Calculated properties

With r2SCAN, we obtain for NaLiGeTeO6 (R3, rhombohedral) a median of the optical transition energies of 10.59 eV.